DFT results

HSE06 on r2SCAN geometries gives an O atom (bonded to 3 In, 1 Ga and 1 Zn; to 2 In, 1 Ga and 1 Zn without the defect; 3.92 Å from the defect) at interstitial H (charge -1; as a hydroxyl; nearest metals Zn at 2.6 Å, Ga at 2.7 Å, In at 2.7 Å, Zn at 2.8 Å and Ga at 2.8 Å) in InGaZnO4 with an amorphous structure (remark: such values missed their lab check; a learned potential made the glass; metals trap two of the electrons, and in HSE06 such forms are almost never as stable as charge +1) a ¹⁷O quadrupole coupling C_Q (eQV_zz/h) of -2.87 MHz.